compound	space group	functional	remark	result
BiCo₆Sc₁₂	Im-3, No. 204	DFT-r2SCAN	-	unscreened free-electron (Drude) plasma energy 2.06 eV; lowest plasmon energy ħω_pl 13.56 eV; percentage of solar radiation absorbed by an opaque slab 47 %; visible light transmission (VLT) through a 10 nm film 19 %; mean ε2 over 800–2500 nm (interband only, no Drude term) 26
GaMnDy	P-62m, No. 189	DFT-r2SCAN	-	4p-projected electron count per Ga site in the occupied bands 2.8; occupied Ga 4p band centre relative to E_F -1.91 eV
BaMg10Ag2	Fmmm	DFT-r2SCAN	-	imaginary part of the interband dielectric function at 0.5 eV 131; imaginary part of the interband dielectric function at 0.75 eV 67; imaginary part of the interband dielectric function at 1 eV 35; imaginary part of the interband dielectric function at 1.25 eV 30; imaginary part of the interband dielectric function at 1.5 eV 29; imaginary part of the interband dielectric function at 2 eV 14
Ir₄RuTi₅	P4/mmm, No. 123	DFT-r2SCAN	-	wavelength of the reflectance dip 670 nm; reflectance at the local minimum of the reflection spectrum 42 %
Sn₂BaTe₃	P-3m1, No. 164	r2SCAN+rVV10	-	Sn–Te nearest-neighbor distance 3.21 angstrom; Ba–Te nearest-neighbor distance 3.45 angstrom
CoNiZn2	P4/mmm	DFT-r2SCAN	-	ρλ along the worst axis 13.1 ×10⁻¹⁶ Ω m²; transport spin polarisation 54 %
ZnFrH₃	P2₁/c, No. 14	DFT-r2SCAN	-	average Bader volume of Fr 45.4 Å3; average Bader volume of Zn 17.3 Å3; average Bader volume of H 13.4 Å3
Sr3Pt3Al	Cmcm	DFT-r2SCAN	-	hyperbolic bandwidth 0.00 eV; mean ε2 over 800–2500 nm (interband only, no Drude term) 32
LaAgZn2	Cmcm	DFT-r2SCAN	-	atomic volume 21 Å^3/atom
IrRuY₂	Fm-3m, No. 225	DFT-r2SCAN	metallic, and in good metals electrons carry most of the heat	K/μ 2.22; longitudinal wave velocity 4.60 km s⁻¹; sound velocity v_T (shear mode) 2.44 km s⁻¹; Debye velocity 2.73 km s⁻¹; Debye temperature θ_D 301 K; κ_min 0.72 W/mK
Ga₂In₂Mg₇	C2/m, No. 12	DFT-r2SCAN	-	Mg–Ga nearest-neighbor distance 2.73 angstrom; Mg–In nearest-neighbor distance 3.00 angstrom
PaOICl	R3m, No. 160	r2SCAN+rVV10	-	atomic volume 24 Å^3/atom